First-principles data

At the DD-RSH-CAM level, the Ir_B defect in cubic BAs shows an E_ZPL (electron capture, initial charge +1) of 1.08 eV. At the r2SCAN with HSE06 band edges level, interstitial Ru in rhombohedral LaAlO3 (R-3c) (remark: a lower state may be missing) shows a 0–0 transition energy for hole capture starting from charge state 0 of 2.89 eV, a lattice reorganization energy λ (h⁺ capture, initial q = 0) of 0.88 eV, a mean phonon energy ħω for hole capture at q = 0 of 73 meV, a lower bound to the Huang-Rhys S factor for hole capture at a centre in charge state 0 of 12.1, a classical hole capture barrier from the configuration coordinate diagram (initial charge 0) of 1.15 eV and a 300 K emission peak width (FWHM) for capture of a VBM hole by the 0 charge state of 0.63 eV. According to HSE06, the Re_Al defect in Al4Sb3As (P-43m, #215) (alloy with an ordered atomic arrangement) has an E_ZPL (electron capture, initial charge +1) of 1.07 eV, a reorganization energy for electron capture by the q = +1 defect of 0.08 eV, a luminescence band maximum for radiative capture of an electron by the defect with charge +1 of 0.99 eV and an emission linewidth at 300 K for electron capture by the +1 charge state of 0.15 eV. According to r2SCAN with HSE06 band edges, interstitial Si in MgZnO2 (Pmc21) (an ordered alloy) (remark: a lower state may be missing; an unsure finite-size correction) has a 0–0 transition energy for hole capture starting from charge state +2 of 2.45 eV and a lattice reorganization energy λ (h⁺ capture, initial q = +2) of 2.52 eV. At the HSE06 level, the Ru_Ge defect in Ge4SeS3 (P-1, #2) (alloy with ordered site occupancy, 2i crystallographic site with 3 adjacent sulfur atoms, 2.44 Å away on average) (remark: a charge may not be stable) shows a 0–0 transition energy for hole capture starting from charge state -1 of 1.17 eV, a lattice reorganization energy λ (h⁺ capture, initial q = -1) of 0.46 eV, a mean phonon energy ħω for hole capture at q = -1 of 20 meV, a lower bound to the Huang-Rhys S factor for hole capture at a centre in charge state -1 of 23.0, a classical hole capture barrier from the configuration coordinate diagram (initial charge -1) of 0.27 eV and a vertical emission energy for radiative hole capture by the -1 state of 0.71 eV. According to HSE06, the Sr_Al defect in InAl7N8 (Cm, #8) (ordered compound, not a random alloy, Wyckoff site 2a, 4 × N at d_avg = 1.91 Å) (remark: not checked against measurements) has an E_ZPL (electron capture, initial charge 0) of 3.45 eV, a reorganization energy for electron capture by the q = 0 defect of 0.73 eV, a mean phonon energy ħω for electron capture at q = 0 of 67 meV, a lower limit on the Huang–Rhys factor for electron capture by a center of charge 0 of 10.9, a classical CC-diagram barrier to nonradiative electron trapping by a defect of charge 0 of 2.55 eV and a luminescence band maximum for radiative capture of an electron by the defect with charge 0 of 2.72 eV. At the DD-RSH-CAM level, Ti on Ga's site in Ga3AlP4 (P-43m) (an ordered alloy) (remark: this method missed its lab check on levels) shows a 0–0 transition energy for hole capture starting from charge state -1 of 1.75 eV, a lattice reorganization energy λ (h⁺ capture, initial q = -1) of 0.14 eV, a mean phonon energy ħω for hole capture at q = -1 of 40 meV, a lower bound to the Huang-Rhys S factor for hole capture at a centre in charge state -1 of 3.4, a classical hole capture barrier from the configuration coordinate diagram (initial charge -1) of 4.78 eV and a vertical emission energy for radiative hole capture by the -1 state of 1.62 eV. At the HSE06 level, the Pt_Hf defect in HfZrO4 (Cmmm, #65) (remark: a charge may not be stable) shows a 0–0 transition energy for hole capture starting from charge state -1 of 3.30 eV, a lattice reorganization energy λ (h⁺ capture, initial q = -1) of 1.69 eV, a mean phonon energy ħω for hole capture at q = -1 of 58 meV, a lower bound to the Huang-Rhys S factor for hole capture at a centre in charge state -1 of 29.0, a classical hole capture barrier from the configuration coordinate diagram (initial charge -1) of 0.38 eV and a vertical emission energy for radiative hole capture by the -1 state of 1.61 eV. At the r2SCAN+rVV10 with HSE06 band edges level, the Au_i defect in 2H-MoSe2 (P63/mmc, #194) (remark: a lower state may be missing) shows a 0–0 transition energy for hole capture starting from charge state 0 of 1.05 eV, a lattice reorganization energy λ (h⁺ capture, initial q = 0) of 0.22 eV and a 300 K emission peak width (FWHM) for capture of a VBM hole by the 0 charge state of 0.25 eV. According to DD-RSH-CAM, the Ru_Mg defect in MgZn7Se8 (F-43m, #216) (alloy with an ordered atomic arrangement) has a 0–0 transition energy for hole capture starting from charge state -1 of 2.41 eV, a lattice reorganization energy λ (h⁺ capture, initial q = -1) of 0.18 eV, a mean phonon energy ħω for hole capture at q = -1 of 26 meV, a lower bound to the Huang-Rhys S factor for hole capture at a centre in charge state -1 of 7.0, a classical hole capture barrier from the configuration coordinate diagram (initial charge -1) of 6.73 eV and a vertical emission energy for radiative hole capture by the -1 state of 2.22 eV. According to r2SCAN with HSE06 band edges, the Ta_Al defect in GaAl3P4 (P-43m, #215) (alloy with an ordered atomic arrangement) has a 0–0 transition energy for hole capture starting from charge state 0 of 1.31 eV, a lattice reorganization energy λ (h⁺ capture, initial q = 0) of 0.15 eV, a mean phonon energy ħω for hole capture at q = 0 of 45 meV, a lower bound to the Huang-Rhys S factor for hole capture at a centre in charge state 0 of 3.3, a classical hole capture barrier from the configuration coordinate diagram (initial charge 0) of 2.20 eV and a 300 K emission peak width (FWHM) for capture of a VBM hole by the 0 charge state of 0.23 eV. According to DD-RSH-CAM, the Ce_Mg defect in normal spinel MgAl2O4 (remark: not checked against measurements) has an E_ZPL (electron capture, initial charge +2) of 5.26 eV, a reorganization energy for electron capture by the q = +2 defect of 1.29 eV, a mean phonon energy ħω for electron capture at q = +2 of 98 meV, a lower limit on the Huang–Rhys factor for electron capture by a center of charge +2 of 13.2, a classical CC-diagram barrier to nonradiative electron trapping by a defect of charge +2 of 3.05 eV and a luminescence band maximum for radiative capture of an electron by the defect with charge +2 of 3.97 eV. According to r2SCAN with HSE06 band edges, interstitial Co in MgZn3Se4 (P-43m) (an ordered alloy) (remark: a lower state may be missing) has an E_ZPL (electron capture, initial charge +2) of 1.95 eV, a reorganization energy for electron capture by the q = +2 defect of 0.50 eV and an emission linewidth at 300 K for electron capture by the +2 charge state of 0.39 eV. At the HSE06 level, interstitial Mn in Si2CN4 (Aea2) (remark: a lower state may be missing; this method missed its lab check on levels) shows an E_ZPL (electron capture, initial charge +2) of 3.14 eV, a reorganization energy for electron capture by the q = +2 defect of 1.14 eV, a mean phonon energy ħω for electron capture at q = +2 of 70 meV, a lower limit on the Huang–Rhys factor for electron capture by a center of charge +2 of 16.4, a classical CC-diagram barrier to nonradiative electron trapping by a defect of charge +2 of 0.88 eV and a luminescence band maximum for radiative capture of an electron by the defect with charge +2 of 2.00 eV. According to DD-RSH-CAM, As on O's site in Zn2SnO4 (P4122) (on the 8d site with 3 Zn + 1 Sn neighbours at a mean 2.04 Å) (remark: a lower state may be missing; this method missed its lab check on levels) has a 0–0 transition energy for hole capture starting from charge state -1 of 3.98 eV, a lattice reorganization energy λ (h⁺ capture, initial q = -1) of 0.82 eV, a mean phonon energy ħω for hole capture at q = -1 of 55 meV, a lower bound to the Huang-Rhys S factor for hole capture at a centre in charge state -1 of 14.8, a classical hole capture barrier from the configuration coordinate diagram (initial charge -1) of 3.05 eV and a vertical emission energy for radiative hole capture by the -1 state of 3.16 eV. According to r2SCAN with HSE06 band edges, the Nb_Ge defect in diamond-cubic Ge (remark: an unsure finite-size correction; this method missed its lab check on levels) has an E_ZPL (electron capture, initial charge 0) of 0.60 eV. At the HSE06 level, Pd on Si's site in diamond cubic Si (Fd-3m) shows an E_ZPL (electron capture, initial charge +1) of 0.77 eV. According to DD-RSH-CAM, the Ir_Al defect in Al8SbAs7 (F-43m, #216) (site 16e of an ordered alloy, neighbours 3×As and 1×Sb, ⟨d⟩ = 2.49 Å) has an E_ZPL (electron capture, initial charge +1) of 1.11 eV, a reorganization energy for electron capture by the q = +1 defect of 0.22 eV, a mean phonon energy ħω for electron capture at q = +1 of 25 meV, a lower limit on the Huang–Rhys factor for electron capture by a center of charge +1 of 8.7, a classical CC-diagram barrier to nonradiative electron trapping by a defect of charge +1 of 0.90 eV and a luminescence band maximum for radiative capture of an electron by the defect with charge +1 of 0.89 eV. According to r2SCAN+rVV10 with HSE06 band edges, interstitial Ag in stibnite Sb2S3 (Pnma) (remark: a lower state may be missing) has a 0–0 transition energy for hole capture starting from charge state -1 of 1.12 eV, a lattice reorganization energy λ (h⁺ capture, initial q = -1) of 0.35 eV, a mean phonon energy ħω for hole capture at q = -1 of 20 meV, a lower bound to the Huang-Rhys S factor for hole capture at a centre in charge state -1 of 17.3, a classical hole capture barrier from the configuration coordinate diagram (initial charge -1) of 0.41 eV and a 300 K emission peak width (FWHM) for capture of a VBM hole by the -1 charge state of 0.33 eV. At the HSE06 level, the Nb_B defect in zinc-blende BP (F-43m, #216) (remark: a charge may not be stable) shows an E_ZPL (electron capture, initial charge +1) of 1.35 eV. At the HSE06 level, Sr on Mo's site in 3R-MoS2 (R3m) shows an E_ZPL (electron capture, initial charge -1) of 0.66 eV, a reorganization energy for electron capture by the q = -1 defect of 0.05 eV, a luminescence band maximum for radiative capture of an electron by the defect with charge -1 of 0.60 eV and an emission linewidth at 300 K for electron capture by the -1 charge state of 0.13 eV. At the DD-RSH-CAM level, interstitial Pd in zinc-blende CdS (F-43m) (remark: a lower state may be missing; this method missed its lab check on levels) shows a 0–0 transition energy for hole capture starting from charge state 0 of 1.42 eV, a lattice reorganization energy λ (h⁺ capture, initial q = 0) of 0.44 eV, a mean phonon energy ħω for hole capture at q = 0 of 26 meV, a lower bound to the Huang-Rhys S factor for hole capture at a centre in charge state 0 of 17.3, a classical hole capture barrier from the configuration coordinate diagram (initial charge 0) of 0.54 eV and a vertical emission energy for radiative hole capture by the 0 state of 0.98 eV. At the r2SCAN with HSE06 band edges level, the Ce_Ba defect in tetragonal BaTiO3 (remark: the perfect host is probably unstable at 0 K; not checked against measurements) shows a 0–0 transition energy for hole capture starting from charge state +1 of 1.91 eV, a lattice reorganization energy λ (h⁺ capture, initial q = +1) of 0.74 eV, a mean phonon energy ħω for hole capture at q = +1 of 45 meV, a lower bound to the Huang-Rhys S factor for hole capture at a centre in charge state +1 of 16.5, a classical hole capture barrier from the configuration coordinate diagram (initial charge +1) of 0.47 eV and a 300 K emission peak width (FWHM) for capture of a VBM hole by the +1 charge state of 0.51 eV. At the r2SCAN with HSE06 band edges level, the Re_Hf defect in hafnon (HfSiO4) shows an E_ZPL (electron capture, initial charge +1) of 4.10 eV, a reorganization energy for electron capture by the q = +1 defect of 1.65 eV, a mean phonon energy ħω for electron capture at q = +1 of 68 meV, a lower limit on the Huang–Rhys factor for electron capture by a center of charge +1 of 24.4, a classical CC-diagram barrier to nonradiative electron trapping by a defect of charge +1 of 0.91 eV and an emission linewidth at 300 K for electron capture by the +1 charge state of 0.85 eV. At the HSE06 level, the Fe_Zr defect in Pb2ZrTiO6 (R3m, #160) (remark: this method missed its lab check on levels) shows a 0–0 transition energy for hole capture starting from charge state -2 of 2.44 eV, a lattice reorganization energy λ (h⁺ capture, initial q = -2) of 0.94 eV, a mean phonon energy ħω for hole capture at q = -2 of 67 meV, a classical hole capture barrier from the configuration coordinate diagram (initial charge -2) of 0.60 eV, a vertical emission energy for radiative hole capture by the -2 state of 1.50 eV and a 300 K emission peak width (FWHM) for capture of a VBM hole by the -2 charge state of 0.64 eV. According to r2SCAN with HSE06 band edges, the Ir_Sr defect in Aurivillius-phase SrBi2Ta2O9 (Cmc21, #36) has an E_ZPL (electron capture, initial charge +2) of 2.13 eV, a reorganization energy for electron capture by the q = +2 defect of 1.12 eV, a mean phonon energy ħω for electron capture at q = +2 of 58 meV, a classical CC-diagram barrier to nonradiative electron trapping by a defect of charge +2 of 0.23 eV and an emission linewidth at 300 K for electron capture by the +2 charge state of 0.67 eV. According to r2SCAN+rVV10 with HSE06 band edges, the O_Sb defect in AlSb (F-43m, #216) (remark: a charge may not be stable; this method missed its lab check on levels) has an E_ZPL (electron capture, initial charge 0) of 1.07 eV. At the r2SCAN+rVV10 with HSE06 band edges level, the Ru_i defect in 2H-MoTe2 (remark: a lower state may be missing; a charge may not be stable) shows an E_ZPL (electron capture, initial charge +1) of 0.63 eV, a reorganization energy for electron capture by the q = +1 defect of 0.09 eV, a mean phonon energy ħω for electron capture at q = +1 of 20 meV, a lower limit on the Huang–Rhys factor for electron capture by a center of charge +1 of 4.6, a classical CC-diagram barrier to nonradiative electron trapping by a defect of charge +1 of 0.78 eV and an emission linewidth at 300 K for electron capture by the +1 charge state of 0.17 eV. At the r2SCAN+rVV10 with HSE06 band edges level, W on Mg's site in MgZnSe2 (P-4m2) (an ordered alloy) shows a 0–0 transition energy for hole capture starting from charge state +1 of 1.55 eV, a lattice reorganization energy λ (h⁺ capture, initial q = +1) of 0.46 eV, a mean phonon energy ħω for hole capture at q = +1 of 23 meV, a lower bound to the Huang-Rhys S factor for hole capture at a centre in charge state +1 of 19.7, a classical hole capture barrier from the configuration coordinate diagram (initial charge +1) of 0.65 eV and a 300 K emission peak width (FWHM) for capture of a VBM hole by the +1 charge state of 0.37 eV. According to DD-RSH-CAM, the Au_i defect in rutile GeO2 (P42/mnm, #136) (remark: a lower state may be missing; this method missed its lab check on levels) has an E_ZPL (electron capture, initial charge +3) of 3.19 eV, a reorganization energy for electron capture by the q = +3 defect of 1.80 eV, a mean phonon energy ħω for electron capture at q = +3 of 69 meV, a lower limit on the Huang–Rhys factor for electron capture by a center of charge +3 of 25.9, a classical CC-diagram barrier to nonradiative electron trapping by a defect of charge +3 of 0.27 eV and a luminescence band maximum for radiative capture of an electron by the defect with charge +3 of 1.38 eV. According to DD-RSH-CAM, the Ru_Ge defect in cristobalite-like GeSe2 (I-42d, #122) (remark: a lower state may be missing) has a 0–0 transition energy for hole capture starting from charge state -1 of 1.54 eV, a lattice reorganization energy λ (h⁺ capture, initial q = -1) of 0.46 eV, a mean phonon energy ħω for hole capture at q = -1 of 19 meV, a lower bound to the Huang-Rhys S factor for hole capture at a centre in charge state -1 of 23.4, a classical hole capture barrier from the configuration coordinate diagram (initial charge -1) of 0.65 eV and a vertical emission energy for radiative hole capture by the -1 state of 1.09 eV. At the DD-RSH-CAM level, the Mo_Al defect in InAlP2 (P-4m2, #115) shows an E_ZPL (electron capture, initial charge +1) of 1.24 eV, a reorganization energy for electron capture by the q = +1 defect of 0.27 eV, a mean phonon energy ħω for electron capture at q = +1 of 34 meV, a lower limit on the Huang–Rhys factor for electron capture by a center of charge +1 of 8.0, a classical CC-diagram barrier to nonradiative electron trapping by a defect of charge +1 of 0.85 eV and a luminescence band maximum for radiative capture of an electron by the defect with charge +1 of 0.97 eV.